Calculated properties

## Cu4ZrSnS6 in Cm
OFR2 results
remark: doubtful: it includes the strain energy of another functional's geometry
ΔE_mix vs. Imm2 Cu2SnS3 and Imm2 Cu2ZrS3: 55.11 meV per atom